Calculated properties

CaSnO<sub>3</sub> (calcium tin oxide) [R-3], substitutional Sc impurity at the Sn site (Sc<sub>Sn</sub>), 1 in every 8 substituted | r²SCAN | net spin moment of the cell: 1 μB | largest spin moment on one atom: 0.160 μB
GaCsSe<sub>2</sub> [C2], substitutional As impurity at the Se site (As<sub>Se</sub>) (6-fold site), 1 in every 16 substituted | GGA-PBEsol | net spin moment of the cell: 1 μB | largest spin moment on one atom: 0.382 μB
FeGa<sub>3</sub> (iron trigallide) [P4<sub>2</sub>/mnm], substitutional Li impurity at the Fe site (Li<sub>Fe</sub>), 1 in every 8 substituted | GGA-PBEsol (remark: doubtful) | net spin moment of the cell: 0.333 μB | largest spin moment on one atom: 0.072 μB
Al<sub>2</sub>InSc<sub>3</sub>N<sub>6</sub> [Pmmm], neutral native N interstitial (N<sub>i</sub>), 48-atom host supercell | r²SCAN | net spin moment of the cell: 1 μB | largest spin moment on one atom: 0.213 μB
GaCsH<sub>4</sub> [Pnma], neutral native Cs interstitial (Cs<sub>i</sub>), 48-atom host supercell | GGA-PBEsol (remark: doubtful) | net spin moment of the cell: 0.250 μB | largest spin moment on one atom: 0.004 μB
SrHfO<sub>3</sub> (strontium hafnate) [Cmcm], substitutional Sc impurity at the Sr site (Sc<sub>Sr</sub>) (8-fold site), 1 in every 8 substituted | r2SCAN+D3(BJ)-ATM | net spin moment of the cell: 1 μB | largest spin moment on one atom: 0.592 μB
BaKSb [P31m], neutral native Ba interstitial (Ba<sub>i</sub>), 27-atom host supercell | LDA (remark: doubtful) | net spin moment of the cell: 0.499 μB | largest spin moment on one atom: 0.029 μB
BaMnP2S8 [P-3], As substituting for P, 1 in 6 | SOGGA | net spin moment of the cell: 8.994 μB | largest spin moment on one atom: 2.772 μB
Cd<sub>3</sub>PbSe<sub>2</sub>Te<sub>2</sub> [Cm], substitutional Sb impurity at the Se site (Sb<sub>Se</sub>) (4-fold site), 1 in every 8 substituted | N12 (remark: doubtful) | net spin moment of the cell: 0.332 μB | largest spin moment on one atom: 0.035 μB
CaF2 [Fm-3m], Cu substituting for Ca, 1 in 16 | r²SCAN | net spin moment of the cell: 1 μB | largest spin moment on one atom: 0.784 μB
AlGa<sub>7</sub>P<sub>2</sub>As<sub>6</sub> [R3m], substitutional Ge impurity at the Ga site (Ge<sub>Ga</sub>) (site 6 of 7), 1 in every 21 substituted | r²SCAN (remark: doubtful) | net spin moment of the cell: 0.432 μB | largest spin moment on one atom: 0.064 μB
MnB2TiO6 [R-3], neutral Li interstitial, 40-atom cell | PBEsol+U | net spin moment of the cell: 21 μB | largest spin moment on one atom: 4.660 μB
Sn<sub>4</sub>ZrS<sub>4</sub>Se<sub>6</sub> [P3m1], substitutional P impurity at the Se site (P<sub>Se</sub>) (site 4 of 6), 1 in every 18 substituted | rVV10 (remark: doubtful) | net spin moment of the cell: 0.995 μB | largest spin moment on one atom: 0.199 μB
In<sub>4</sub>PAsSb<sub>2</sub> [I-42m], substitutional Sn impurity at the In site (Sn<sub>In</sub>), 1 in every 16 substituted | r2SCAN+rVV10 (remark: doubtful) | net spin moment of the cell: 0.250 μB | largest spin moment on one atom: 0.034 μB
HMnOCl [Cmc2<sub>1</sub>], neutral Mn antisite on the Cl site (Mn<sub>Cl</sub>), 32-atom host supercell | LDA | net spin moment of the cell: 4 μB | largest spin moment on one atom: 4.798 μB
AlGa<sub>5</sub>P<sub>5</sub>Sb [Pmm2], substitutional Sn impurity at the P site (Sn<sub>P</sub>) (site 2 of 5), 1 in every 20 substituted | r²SCAN (remark: doubtful) | net spin moment of the cell: 0.261 μB | largest spin moment on one atom: 0.030 μB
CdMgRb<sub>2</sub>F<sub>6</sub> [P4/mmm], neutral vacancy on the Cd sublattice (V<sub>Cd</sub>), 40-atom host supercell | vdW-DF-C09 (remark: doubtful: the moment doesn't fit the electron count, so bands are partly filled on this k-mesh) | net spin moment of the cell: 1.887 μB | largest spin moment on one atom: 0.205 μB
Cs2LiMnH6 [P-3m1], O substituting for H, 16.7% O | GGA-PBEsol | net spin moment of the cell: 3 μB | largest spin moment on one atom: 2.636 μB
Cr<sub>5</sub>CsSe<sub>8</sub> [C2/m], neutral vacancy on the Cr sublattice (V<sub>Cr</sub>) (site 3 of 3), 28-atom host supercell | GGA-PBEsol (remark: doubtful: it relaxed to a cell whose proportions differ from the given one's by over 8%) | net spin moment of the cell: 24 μB | largest spin moment on one atom: 2.876 μB
RbLiMoO4 [Cc], Cd substituting for Li, 1 in 4 | GGA-PBEsol | net spin moment of the cell: 1 μB | largest spin moment on one atom: 0.145 μB
InZn<sub>3</sub>CuS<sub>5</sub> [P1], substitutional Cl impurity at the S site (Cl<sub>S</sub>) (site 2 of 10), 10% Cl doping | GGA-PBEsol (remark: doubtful) | net spin moment of the cell: 0.445 μB | largest spin moment on one atom: 0.100 μB
Ba3In2WO9 [P-3m1], neutral Ba vacancy (site 1 of 2), 45-atom cell | r²SCAN | net spin moment of the cell: 2 μB | largest spin moment on one atom: 0.299 μB
NiPt<sub>4</sub>Ti<sub>5</sub>Ge<sub>5</sub> [Cm], neutral vacancy on the Ti sublattice (V<sub>Ti</sub>) (site 3 of 5), 45-atom host supercell | r2SCAN+rVV10 | net spin moment of the cell: 2 μB | largest spin moment on one atom: 0.143 μB
copper(II) molybdate-III, substitutional Cl impurity at the O site (Cl<sub>O</sub>) (next to 1 Cu and 2 Mo), 6.25% Cl doping | HSE06 (remark: not the ground state) | net spin moment of the cell: 3 μB
BaCoP2O7 [P-1], N substituting for O (site 2 of 7), 7.14% N | GGA-PBEsol (remark: doubtful: the moment doesn't fit the electron count, so bands are partly filled on this k-mesh) | net spin moment of the cell: 6.5 μB | largest spin moment on one atom: 2.591 μB
zircon-type gadolinium vanadate, substitutional Ca impurity at the Gd site (Ca<sub>Gd</sub>), 1 in every 6 substituted | r²SCAN | net spin moment of the cell: 34 μB | largest spin moment on one atom: 6.933 μB
Rb2MnSe2 [Ibam], neutral Rb vacancy, 30-atom cell | r²SCAN (remark: not the ground state) | net spin moment of the cell: 29 μB | largest spin moment on one atom: 4.416 μB
Ga<sub>4</sub>InAsSb<sub>4</sub> [Cm], neutral vacancy on the Ga sublattice (V<sub>Ga</sub>) (site 2 of 4), 30-atom host supercell | HSE06 (remark: doubtful) | net spin moment of the cell: 0.500 μB | largest spin moment on one atom: 0.084 μB
FeAc<sub>2</sub>N<sub>3</sub> [Immm], substitutional Ru impurity at the Fe site (Ru<sub>Fe</sub>), 1 in every 6 substituted | SCAN+rVV10 | net spin moment of the cell: 1.999 μB | largest spin moment on one atom: 2.537 μB
AlGa<sub>5</sub>InAs<sub>7</sub> [R3m], neutral vacancy on the Ga sublattice (V<sub>Ga</sub>) (site 2 of 5), 42-atom host supercell | r²SCAN (remark: doubtful: the moment doesn't fit the electron count, so bands are partly filled on this k-mesh) | net spin moment of the cell: 1.424 μB | largest spin moment on one atom: 0.208 μB
Al<sub>5</sub>RuMo<sub>2</sub> [P4/mmm], substitutional Fe impurity at the Ru site (Fe<sub>Ru</sub>), 1 in every 4 substituted | HSE06 (remark: doubtful) | net spin moment of the cell: 0.701 μB
half-Heusler SnCoTa, substitutional P impurity at the Sn site (P<sub>Sn</sub>), 1 in every 8 substituted | GGA-PBEsol (remark: doubtful: the moment doesn't fit the electron count, so bands are partly filled on this k-mesh) | net spin moment of the cell: 0.720 μB | largest spin moment on one atom: 0.076 μB